First-principles data

At the rev-vdW-DF2 level, Al(N(CH3)2)Cp adsorbed on Al/Ru-terminated RuAl(110) (remark: an adsorbate's ring lies on the surface, and has nearly left its metal; some starts fell apart, so it may be short-lived) shows an Al–C bond distance in the adsorbate of 2.07 Å and a length of the longest C-C bond within the adsorbed species of 1.53 Å.